## rhombohedral Ca₂YAg₉ (space group No. 166)
r²SCAN results
Y 4d PDOS per atom integrated over occupied states: 1.9
band center ε_4d − E_F of occupied Y states: -2.12 eV
Ag 4d PDOS per atom integrated over occupied states: 9.9
band center ε_4d − E_F of occupied Ag states: -5.02 eV